{"compound": "Rb2In2Se3S", "space_group": "Pm", "method": "MN15", "remark": "doubtful: it includes the strain energy of another functional's geometry", "RbInS2–RbInSe2 mixing energy (R-3m endmembers as reference) [meV per atom]": 7.739}
{"compound": "BaRh3B2", "space_group": "P6/mmm", "method": "vdW-DF2", "average DOS within approximately ±0.4 eV of the Fermi level [states/eV per atom]": 0.322}
{"compound": "Nb2V3Fe", "space_group": "P63/mmc", "method": "PET-OMat-S (machine-learned potential)", "minimum optical phonon frequency ω_min at the Γ point (imaginary modes negative) [cm-1]": 117.3}
{"compound": "sillimanite (Al2SiO5)", "space_group": "Pnma", "system": "copper atom occupying an aluminum lattice site (6-fold site), 1 out of 8", "method": "WC", "net spin magnetic moment per cell [μB]": 2, "largest single-site spin moment (m_max) [μB]": 0.934}
{"compound": "YMn4Al8", "space_group": "I4/mmm", "system": "neutral antisite yttrium on the aluminum sublattice (12-fold site), 26-atom supercell, referenced to the pure elements", "method": "DFT-HSE06", "remark": "doubtful: it includes the strain energy of another functional's geometry", "E_f [eV]": 2.9}
{"compound": "YbAgIn2", "space_group": "Cmcm", "method": "DFT-HSE06", "average DOS within approximately ±0.4 eV of the Fermi level [states/eV per atom]": 0.280}
{"compound": "IrRh4", "space_group": "R-3m", "system": "(10-11) surface, 6.9 Å film", "method": "DFT-PBEsol", "work function Φ [eV]": 5.0}
{"compound": "bismuth telluride", "space_group": "Pnma", "system": "isolated sheet, 2-layer stack", "method": "r2SCAN+D3(BJ)", "electron affinity (EA) [eV]": 4.1, "lab value": "Bi2Te3 (R-3m): electron affinity = 5.2 eV"}
{"compound": "Sn3BiTe4", "space_group": "R-3m", "system": "neutral oxygen interstitial, 32-atom supercell, referenced to the pure elements", "method": "DFT-HSE06", "remark": "doubtful: it includes the strain energy of another functional's geometry", "E_f [eV]": -1.5}
{"compound": "Sc4CdGa11", "space_group": "P4/mmm", "system": "middle pair", "method": "DFT-r2SCAN", "lattice parameter a [Å]": 8.215, "unit-cell parameter c [Å]": 8.169, "shortest Cd–Cd distance [Å]": 4.084}
{"compound": "Nb4O5", "space_group": "P42/nmc", "method": "optPBE-vdW", "average DOS within approximately ±0.4 eV of the Fermi level [states/eV per atom]": 0.325}
{"compound": "BaAu2SnSeS3", "space_group": "P1", "method": "DFT-r2SCAN", "directional harmonic mean hole mass ⟨1/mh*⟩⁻¹ [m₀]": 0.611, "BaAu2SnS4–BaAu2SnSe4 mixing energy (I222 endmembers as reference) [meV per atom]": 3.459}